Computed values

r2SCAN gives the O-site N dopant in amorphous InGaZnO (In/Ga/Zn = 5/1/3) (O site originally coordinated by Ga (1.88 Å) and three In (2.16, 2.18 and 2.23 Å)) (remark: a learned potential made the glass; not checked against measurements, and a related check on crystals missed; one site in one model) a reaction energy E$_r$ for occupying the vacant O site from ½N$_2$ (charge state going from 0 to -1, electron chemical potential at the CBM, negative if downhill) of 1.26 eV and a reaction energy E$_r$ for occupying the vacant O site from ½N$_2$ (charge state going from +2 to -1, electron chemical potential at the CBM, negative if downhill) of 2.46 eV.

HSE06-D3(BJ)//r2SCAN+rVV10 with a CCSD(T) cluster correction predicts that the etch step (*O)SiF3 + HCl(g) + H2O(g) → *OH + H2O(g) + SiClF3(g) (HCl breaking the last Si-O back bond, with H2O as the proton's relay; once the site has reacted with 1 HF) on α-quartz SiO2(0001) with 9.7 geminal silanols per nm² (1.44 nm² cell) (remark: not checked against measurements; a proton is already shared or passed in the adsorbed state) has a pre-reaction coadsorption energy of the two molecules (negative values indicate binding) of -0.77 eV.

r2SCAN gives an O vacancy near the interface of Hf0.5Zr0.5O2/SiO2 on Si(001) (0.8 Å into the amorphous SiO2 from interface 3, the second interface of SiO2 with Hf0.5Zr0.5O2, at a site bonded to 1 Hf + 1 Si + 1 Zr, Fermi level at the VBM of Si, against O2 molecules) (remark: one site in one model; not converged with the cell's size; not checked against measurements) a defect formation energy in charge state +2 of 6.31 eV.

HSE06 on r2SCAN geometries predicts that a Zn atom (bonded to 5 O; 3.82 Å from the defect) at an O vacancy holding two H (charge +2; as one H on metal and a hydroxyl; the missing O was bonded to 3 Ga; nearest metals Ga at 1.8 Å, Ga at 2.4 Å, Ga at 2.8 Å, Ga at 2.9 Å and Ga at 3.1 Å) in amorphous multicomponent oxide with In, Ga and Zn cations in a mole ratio of 1:4:1 (remark: such values missed their lab check; a learned potential made the glass) has a ⁶⁷Zn C_Q of -6.0 MHz.

LC-ωPBE-D3(BJ)/SMD//B3LYP-D4 with no outer waters gives [GaF$_2$(H$_2$O)$_4$]⁺ + F⁻ ⇌ [GaF$_3$(H$_2$O)$_3$] + H$_2$O in water (remark: the same calculation in ωB97M-V/SMD missed its lab check; the method's mean absolute error on like measurements is 8.8 log units) a common logarithm of the equilibrium binding constant at 25 °C of 16.7.

HSE06 on r2SCAN geometries predicts that an O atom (bonded to 1 Ga and 2 Zn; to 1 Ga and 3 Zn without the defect; 3.04 Å from the defect) at interstitial H (charge -1; as H on metal; nearest metals Zn at 1.7 Å, Zn at 2.0 Å, Zn at 2.2 Å, Zn at 3.0 Å and Ga at 3.2 Å) in amorphous Ga-Zn oxide (Ga:Zn = 1:5) (remark: such values missed their lab check; a learned potential made the glass; usually not the lowest form at this charge) has a ¹⁷O C_Q of 3.11 MHz.

harmonic transition-state theory on rev-vdW-DF2 predicts that the reaction AlH3(N(CH3)3)* → AlH2(N(CH3)3)* + H* on Al/Ni-terminated NiAl(110) precovered with 22.4 Ni per nm² (0.94 nm² cell) (remark: this method missed its lab check on clean surfaces' barriers; a bond is so stretched that an adsorbate may be little more than its pieces; an adsorbed state may be short-lived; it may split as it lands; may be too fast, as any rise to the separated fragments isn't counted) has a log10 k$_f$(200 °C) in s⁻¹ of 13.0, a log10 k$_f$(300 °C) in s⁻¹ of 13.1 and a log10 k$_f$(400 °C) in s⁻¹ of 13.1.

PBE0-D4//rev-vdW-DF2 predicts that the sublimation 1/2 Ga2(C6H14NO)2(Me)4(s) → GaC8H20NO(g) (C6H14NO has SMILES CNCC(C)(C)C[O-]) (molecular crystal, SG P21/c, 2 f.u./primitive cell, hypothetical packing modeled on the Al analog) (remark: the same calculation in rev-vdW-DF2 missed its lab check on differences between like compounds) has a static sublimation energy without vibrational contributions of 100.5 kJ/mol and a latent heat of sublimation at 298 K, estimated by subtracting 2RT from the static energy of 95.5 kJ/mol.

r2SCAN-D4//PBE0-D3(BJ) gives the gas-phase reaction ZrCl3(NHiPr) → ZrCl3(NH2) + propene (remark: not checked against measurements) a H$_{TS}$ − H$_{reactants}$ at 298 K, single step of 261.6 kJ/mol.

r2SCAN+rVV10 gives a surface O atom (bonded to 2 Hf, and to Hf of the adsorbate; 0.7 Å below the adsorbate-free surface's top heavy atom) beside the adsorbed product of the step (O)2Hf(NEtMe)2* + H2O → (O)2Hf(NEtMe)(OH)* + HNEtMe (earlier: Hf(NEtMe)4 binds at O-H and loses NEtMe as HNEtMe, then the grafted group loses NEtMe as HNEtMe to another O-H) on hydroxylated m-HfO$_2$($\bar{1}$11) with terminal and bridging OH coverages of 2.3 and 2.3 nm⁻² (adsorption density 0.76 nm⁻²) (remark: the product may have lower forms) a minimum O–Hf bond length of 2.10 Å, a maximum O–Hf bond length of 2.12 Å and a substrate–adsorbate bond distance d(O–Hf) of 2.07 Å.

ωB97X-D3(BJ) predicts that gaseous Ge(OH)3⁺ (singlet, cation of: trihydroxogermanium) has a distance between the central Ge atom and a coordinating O atom of 1.694 Å and a θ(O–Ge–O) of 120 deg.

r2SCAN gives Sn$_\text{Ge}$ in Ge (at the measured lattice, charge 0, atom: Ge with 3 Ge at 2.44 Å and 1 Sn at 2.58 Å, 2.6 Å from the defect) a ground-state partial charge on germanium from Bader analysis of -0.10 e and a change in Ge Bader charge relative to the perfect crystal of -0.10 e.

r2SCAN ΔSCF on r2SCAN+rVV10 geometries predicts that a Si atom (bonded to 3 C and Cl) of intact adsorbed SiMe3Cl on adsorbate-free Ru(0001) (adsorption density 0.99 nm⁻²) (remark: not checked against measurements; at best metastable, as a reacted form is lower) has a ΔBE(Si 2p3/2) vs. Si bonded to 3 C and Cl in Me3SiCl(g) after adding Φ of the adsorbate-free surface of -0.56 eV, an initial-state part of the Si 2p3/2 shift (relative to Si bonded to 3 C and Cl in gaseous SiMe3Cl, after adding the adsorbate-free surface's work function) of 1.40 eV and a final-state (screening) part of the Si 2p3/2 shift (relative to Si bonded to 3 C and Cl in gaseous SiMe3Cl, after adding the adsorbate-free surface's work function) of -1.96 eV.

r2SCAN predicts that an O atom (bonded to 2 In and 1 Zn; to 3 In without the defect; 3.84 Å from the defect) at interstitial H (charge +1; as a hydroxyl; nearest metals Zn at 2.3 Å, Zn at 2.4 Å, In at 2.6 Å, In at 2.6 Å and In at 2.8 Å) in amorphous In-Ga-Zn oxide (In:Ga:Zn = 3:1:2) (remark: such values missed their lab check; a learned potential made the glass) has a ¹⁷O C_Q of 4.42 MHz and an EFG asymmetry parameter η of 0.75.

HSE06 predicts that wurtzite AlN with Sc on 25% of the cation sites, with the dopants filling whole columns along c (stress-free, Al36Sc12N48 cell) (remark: the same calculation in r2SCAN+rVV10 missed its lab check) has a thickness coupling coefficient kt² of 15.7 %.

scalar-relativistic Hartree-Fock predicts that a free pair of neutral molybdenum and hafnium atoms (lowest electronic state found, relative to the separated-atom limit) (remark: not checked against measurements) has a potential energy of interaction with the atoms 0.35 Å apart of 10134.5 eV, a potential energy of interaction with the atoms 0.4 Å apart of 6944.1 eV, a potential energy of interaction with the atoms 0.45 Å apart of 4867.0 eV, a potential energy of interaction with the atoms 0.5 Å apart of 3421.3 eV, a potential energy of interaction with the atoms 0.6 Å apart of 1790.5 eV and a potential energy of interaction with the atoms 0.7 Å apart of 1015.8 eV.